DFT results

Q: What does GGA-PBEsol give for a free-standing 2D crystal of AsP?
A: The lattice constant a is 4.419 Å, the lattice constant b is 10.53 Å, the mean distance to the nearest neighbour is 2.294 Å, the height between the outermost atoms is 2.387 Å, the shortest distance from P to its first shell of neighbours is 2.204 Å and the longest distance from P to its first shell of neighbours is 2.381 Å.